First-principles data

crystal	space group	method	energy separation between the two highest valence bands [eV]
triclinic C18H22N2O4	#2	r²SCAN+rVV10	0.01
tetragonal SrSnTa2O7	#119	DFT (r2SCAN)	1.97
orthorhombic RhSbTe	#29	DFT (r2SCAN)	0.43
triclinic YTaON2	#1	DFT (r2SCAN)	0.03
hexagonal CsYO2	#194	DFT (r2SCAN)	0.09
trigonal Sc2Se3	#164	r²SCAN+rVV10	0.02
monoclinic CsTlGeOS2	#12	r²SCAN+rVV10	0.03
cubic TlAg3HfTe4	#215	r²SCAN+rVV10	0.00
Li3DyEr2Te6	C2/m	r²SCAN+rVV10	0.00
monoclinic C11H15NO4	#4	r²SCAN+rVV10	0.00
rhombohedral Mg2NCl	#166	DFT (r2SCAN)	0.00
tetragonal Li2BaHfS4	#121	DFT (r2SCAN)	0.31